DFT results

* InB4NSb4 in R3m: PET-MAD-S 1.6 (machine-learned potential) Voigt–Reuss–Hill shear modulus 60.59 GPa, Young's modulus E in the Hill approximation 150.4 GPa, elastic stiffness coefficient c11 202.8 GPa, elastic stiffness coefficient c12 51.46 GPa, elastic stiffness coefficient c13 35.87 GPa, elastic stiffness coefficient c33 220.5 GPa
* ordered Hf0.5Zr0.5PS in Imm2: PET-MAD-S 1.6 (machine-learned potential) Voigt–Reuss–Hill shear modulus 69.87 GPa, Young's modulus E in the Hill approximation 175.0 GPa, Poisson's ratio (Voigt–Reuss–Hill average) 0.252, aggregate compressional wave velocity VP 5.891 km/s, polycrystalline transverse sound velocity 3.391 km/s, θD^el 427.6 K
* aluminum vanadate (AlVO4) in Cmcm: PET-OMAD-S (machine-learned potential) Voigt–Reuss–Hill shear modulus 86.82 GPa, Young's modulus E in the Hill approximation 206.3 GPa, maximum zone-centre vibrational frequency of the computational cell 970.6 1/cm, Poisson's ratio (Voigt–Reuss–Hill average) 0.188, aggregate compressional wave velocity VP 7.878 km/s, polycrystalline transverse sound velocity 4.881 km/s
* scandium(III) sulfide (Sc2S3) in C2/m: PET-OMAD-S (machine-learned potential) Voigt–Reuss–Hill shear modulus 40.52 GPa, Young's modulus E in the Hill approximation 98.64 GPa, Poisson's ratio (Voigt–Reuss–Hill average) 0.217, aggregate compressional wave velocity VP 6.091 km/s, polycrystalline transverse sound velocity 3.661 km/s, θD^el 440.9 K